Simulation summary

The reaction Ga-O + HBr → Ga-Br + H-O of one molecule with one Ga-O bond in amorphous Ga$_2$O$_3$ network (at one 2.01 Å bond picked as typical, with the attacked Ga bonded to 6 O, and the leaving O to 3 Ga at angles of 107° and 131° to the bond, in the product) was studied in r2SCAN+rVV10 (remark: a learned potential made the glass; other bonds change too; the molecule falls apart with no barrier), where its distance between the attacked Ga and the leaving O equals 3.58 Å, its distance between the attacked Ga and the Br of the molecule equals 2.43 Å, its d(Br_molecule–H_transferred) equals 2.44 Å and its internuclear distance r from the migrating H to the leaving-group O equals 0.98 Å.